First-principles data

* Fe7TaO12 (Cc): r²SCAN energy of formation -1.86 eV/atom